crystal  symmetry  case  functional  remark  result
SnZnSe2  P3m1  -  r²SCAN+D3(BJ)  -  mh* (harmonic average over directions) 0.317 m_0
ordered SnS0.75Te0.25  Amm2  keeping the Pb4S3Te lattice  M06-HF  doubtful  calculated minimum direct energy gap 3.978 eV
Zr2Hf2CN3  R-3m  -  PET-MAD-S 1.6 (machine-learned potential)  without LO-TO splitting  highest-frequency Γ mode without LO–TO splitting 557 cm-1
ordered TaNiGe0.5Si0.5  Pmc21  -  MACE-MPA-0 (machine-learned potential)  without LO-TO splitting  highest-frequency Γ mode without LO–TO splitting 401 cm-1